{"compound": "AlN", "system": "Si_Al defect in a sheet, substitution level 1/16", "method": "DFT-HSE06", "computed gap between the highest occupied and lowest unoccupied levels [eV]": 0.000}